First-principles data

HSE06 gives H_i in wurtzite GaN [P6_3mc, No. 186] (charge 0, spin 1/2, about C3v symmetry, nucleus: Ga with 4 N at 1.95 to 1.98 Å and 1 H at 2.05 Å, 2.05 Å from the atom with the most spin, mean of 3 alike) (remark: this charge is never the stable one) a CQ(⁶⁹Ga) of 5.50 MHz, an asymmetry parameter η of 0.49, a N↑ − N↓ in the atom's Voronoi cell of -0.001 electrons, a s contribution to the site's PAW-sphere spin magnetisation of -0.005 electrons, an integrated p spin density inside the atomic PAW sphere of -0.007 electrons and an atomic d spin population ρd (PAW sphere) of 0.012 electrons.